First-principles data

## GePb₂ (No. 119), neutral germanium antisite on the lead site (next to 2 Ge and 2 Pb), 30-atom cell, Pb-rich growth conditions
PBE results
energy of formation: -0.90 eV

## GaBi (gallium bismuthide), thin (110)-oriented layer, slab thickness of about 9 Å
PBE results
electron affinity χ: 3.67 eV